We ran r2SCAN on Sr2BN5 (P2/m) and found that its net magnetic moment μ is 0.0 μ_B/atom. When Li2BeH4 (Fd-3m) is calculated with r2SCAN, the formation energy is -0.2 eV per atom. When RhNi3Ge3Sb (Pm) is calculated with r2SCAN, the volume is 15 Å3/atom. We ran PBE0 on thallium(I) hexafluoroantimonate (R-3) and found that its calculated minimum direct band gap is 7.15 eV, its density is 5.07 g/cm^3 and its energy above the convex hull of competing phases is -181 meV atom⁻¹. We ran r2SCAN on RhMoAs (Pnma) and found that its density is 10.30 g/cm^3, its energy above the convex hull of competing phases is 108 meV atom⁻¹, its cohesive energy of the solid is 4.92 eV per atom and its total density of states (TDOS) at EF is 0.40 per eV per atom. We ran r2SCAN+rVV10 on Al8SrBaTe14 (P1) and found that its volume is 34 Å3/atom. When Ru2B (P63/mmc) is calculated with r2SCAN, the modulus of rigidity (G) is 160 GPa and the elastic modulus (E) is 410 GPa. When Zr2CsSe4 (P2/m) (ISPIN = 1) is calculated with PBE, the formation energy is -1.4 eV per atom. When Rb3Cs3Br4Cl2 (C2/m) is calculated with PBE, the net magnetic moment μ is 0.0 μ_B/atom. When Lu4O4TeSe (P2/m) is calculated with HSE06, the calculated band gap Eg is 1.9 eV. When YLiSi (P-62m) is calculated with r2SCAN, the volume is 20 Å3/atom. When SnAu2Th2 (P4/mbm) is calculated with r2SCAN, the density is 12.68 g/cm^3, the energy above the convex hull of competing phases is 5 meV atom⁻¹, the cohesive energy of the solid is 5.14 eV per atom and the total density of states (TDOS) at EF is 0.76 per eV per atom. We ran r2SCAN on GaCoPt2 (P4/mmm) and found that its net magnetic moment μ is 0.0 μ_B/atom. When tungsten(VI) dioxydiiodide (C2/c) is calculated with PBE, the formation energy is -1.3 eV per atom. When CaSrSi2N4 (I-4) is calculated with HSE06, the calculated minimum direct band gap is 5.21 eV. We ran HSE06 on BiAuSr2 (Fm-3m) and found that its calculated minimum direct band gap is 0.67 eV.